Relaxed structures from a DFT study of the aqueous cleavage of the Si-O bond of Si(OH)3-OSi(OH)2F (a cluster model of SiO2) by HF; 3 further explicit waters

They can include metastable forms and fragments. Learned potentials proposed many of the starting structures.

The reactants' complex (2 F, 12 H, 9 O and 2 Si atoms, singlet), relaxed in B3LYP-D4 in a continuum of water:
25
pbc="F F F"
O -0.157 3.069 1.167
Si 0.225 2.335 -0.223
O 1.709 1.699 -0.293
F 0.228 3.512 -1.316
O -0.917 1.266 -0.63
Si -1.51 -0.07 -1.333
O -0.473 -0.798 -2.338
O -1.917 -1.013 -0.043
O -2.79 0.293 -2.276
F -0.772 1.402 3.129
O 1.562 -2.267 -1.31
O 1.976 -0.684 0.871
O -0.374 -0.743 2.204
H -0.4 2.506 1.943
H 1.879 0.827 0.157
H 0.274 -1.338 -1.976
H -2.31 -1.886 -0.201
H -3.505 0.835 -1.91
H -0.595 0.426 2.715
H 1.307 -3.187 -1.129
H 2.324 -2.329 -1.909
H 1.906 -1.33 0.124
H 2.8 -0.892 1.338
H 0.528 -0.748 1.786
H -0.997 -0.885 1.45

The products' complex (2 F, 12 H, 9 O and 2 Si atoms, singlet), relaxed in B3LYP-D4 in a continuum of water:
25
pbc="F F F"
O 2.145 -0.184 -1.85
Si 1.472 -1.523 -1.246
O 0.016 -1.926 -1.837
F 2.45 -2.706 -1.72
O 1.454 -1.443 0.388
Si -1.912 -0.75 1.186
O -1.873 -0.59 -0.422
O -1.023 -2.095 1.484
O -1.436 0.557 2.007
F -3.416 -1.019 1.68
O 1.045 2.098 -0.947
O -1.589 1.712 -1.561
O 1.171 1.079 1.573
H 1.777 0.7 -1.58
H -0.767 -1.501 -1.406
H 1.756 1.354 2.296
H -1.018 -2.481 2.374
H -0.482 0.826 1.926
H -1.82 0.333 -0.845
H -0.653 1.955 -1.354
H 1.494 2.94 -1.122
H -2.132 2.418 -1.178
H 0.71 -1.88 0.859
H 1.492 0.199 1.274
H 1.14 1.925 0.022

An intermediate (2 F, 12 H, 9 O and 2 Si atoms, singlet), relaxed in B3LYP-D4 in a continuum of water:
25
pbc="F F F"
O -1.543 0.965 1.364
Si 0.026 0.632 1.746
O 0.126 -0.836 2.421
F 0.43 1.647 2.938
O 0.98 0.851 0.488
Si 0.97 1.794 -0.992
O -0.393 2.642 -0.466
O 2.518 2.369 -0.716
O 0.751 0.36 -1.886
F 0.957 2.678 -2.476
O -0.449 -1.764 -1.243
O -2.666 -1.027 -0.197
O 0.875 -2.87 0.747
H -1.559 1.692 0.7
H 0.39 -1.602 1.858
H -0.729 3.289 -1.103
H 2.885 2.045 0.119
H 0.696 0.502 -2.843
H -2.386 -0.331 0.444
H 0.054 -0.888 -1.489
H -1.358 -1.503 -0.832
H 1.838 -2.924 0.622
H -3.087 -1.72 0.336
H 0.079 -2.231 -0.524
H 0.593 -3.769 0.982

An intermediate (2 F, 12 H, 9 O and 2 Si atoms, singlet), relaxed in B3LYP-D4 in a continuum of water:
25
pbc="F F F"
O -2.537 1.684 1.375
Si -1.82 0.374 0.746
O -2.376 -0.007 -0.719
F -2.195 -0.797 1.782
O -0.169 0.411 0.78
Si 0.977 1.672 -0.057
O -0.423 2.526 -0.341
O 1.4 0.442 -1.11
O 1.757 1.764 1.404
F 1.976 2.813 -0.816
O -0.428 -1.381 -1.931
O 0.939 -1.547 1.749
O 0.285 -3.32 -0.109
H -2.256 2.525 0.978
H -1.765 -0.551 -1.287
H -0.325 3.345 -0.847
H 2.063 0.696 -1.77
H 2.531 2.346 1.4
H 0.353 -0.444 1.231
H -0.412 -1.542 -2.887
H 0.299 -0.733 -1.744
H 1.904 -1.442 1.762
H 0.743 -2.278 1.088
H -0.492 -3.841 0.145
H -0.029 -2.714 -0.823
